Computed values

r2SCAN+rVV10 gives Sr3Pb3SnS8 [R-3m] a conduction-band density-of-states effective mass of 0.49 m_0, a Nc at 300 K of 8.5e+18 per cm³, an E_CB2 − E_CB1 of 1.49 eV, a hole eff. mass of 0.58 m_0, a hole DOS effective mass of 0.56 m_0 and an effective density of states in the valence band at 300 K of 1e+19 per cm³.
DFT (r2SCAN) gives CoRhIr2 [I-4m2] a ħω_p of 3.16 eV, a √⟨v_F²⟩ of 2.31 ×10⁵ m/s, a ρλ of 12.5 ×10⁻¹⁶ Ω m², a smallest intraband plasma frequency of 2.99 eV, a maximum plasma frequency of 3.24 eV and a resistivity–mean free path product along the best axis of 11.9 ×10⁻¹⁶ Ω m².